{"formula": "BaLu2Te4", "sg": "Pnma", "xc": "r2SCAN+rVV10", "Ba root mean square displacement (1D RMSD) at 0 K [angstrom]": 0.041, "Lu root mean square displacement (1D RMSD) at 0 K [angstrom]": 0.036, "Te root mean square displacement (1D RMSD) at 0 K [angstrom]": 0.039}